DFT results

According to r²SCAN+rVV10, GaClF₂ (space group C2/m) has a net magnetic moment μ of 0.00 μB/atom. According to HSEsol, Ba₂₄IrSb₇(BO₃)₈ (space group P-3m1) has a V/N of 23.5 Å³/atom. According to DFT-r2SCAN, the (10-10) surface of Ba2PdPt (space group P-3m1) has a work function φ of 1.84 eV. At the DFT-r2SCAN level, CuCo2PdTe6 (space group P-31m) shows an enthalpy of formation of -0.17 eV/atom.